Simulation summary

Task: estimate the Meep, on r²SCAN with the gap of HSE06 result for tetragonal platinum thorium selenide (Pt2ThSe4) (space group P42/mmc).
Answer: wire-grid PER at 248 nm 39.0 dB and WGP transmittance at 248 nm 43 %